DFT results

| Compound | System | Theory | Remark | Result |
|---|---|---|---|---|
| (101) face of alpha-cristobalite SiO₂ carrying 4.9 hydroxyls per square nanometre as single silanols | C atom (in a molecule with no bond to the surface; bonded to H, 2 C and Ru; one of 5 alike) of intact adsorbed (2,4-dimethylpentadienyl)(ethylcyclopentadienyl)ruthenium, coverage 0.61 per nm² | PBEsol ΔSCF on r²SCAN+rVV10 geometries | not checked against measurements | core-level C 1s binding-energy shift (relative to C bonded to H, 2 C and Ru in gaseous Ru(EtCp)(dmpd), 1.43, 1.43 and 2.19 Å from its heavy neighbours) 0.32 eV |
| amorphous HfO₂ with 6.7 OH groups/nm² | C atom (bonded to H, N and C; one of 2 alike) of intact adsorbed pyridine, coverage 0.84 per nm² | r²SCAN ΔSCF on r²SCAN+rVV10 geometries | not checked against measurements; one small patch, and a learned potential made the glass | core-level C 1s binding-energy shift (relative to C bonded to H, N and C in gaseous pyridine) -0.84 eV; initial-state part of the C 1s shift (relative to C bonded to H, N and C in gaseous pyridine) 0.49 eV; final-state (screening) part of the C 1s shift (relative to C bonded to H, N and C in gaseous pyridine) -1.33 eV |
| bare (0001)-oriented ruthenium surface | C atom (in C8H10ORu; bonded to 3 H and C) of reacted RuCpEt(CO)2 (split into C8H10ORu (on Ru) and CO (on Ru)), coverage 0.99 per nm² | r²SCAN ΔSCF on r²SCAN+rVV10 geometries | not checked against measurements; other products may be lower | core-level C 1s binding-energy shift (relative to C bonded to 3 H and C in gaseous RuCpEt(CO)2, after adding the adsorbate-free surface's work function) -0.71 eV; initial-state part of the C 1s shift (relative to C bonded to 3 H and C in gaseous RuCpEt(CO)2, after adding the adsorbate-free surface's work function) 1.07 eV; final-state (screening) part of the C 1s shift (relative to C bonded to 3 H and C in gaseous RuCpEt(CO)2, after adding the adsorbate-free surface's work function) -1.78 eV |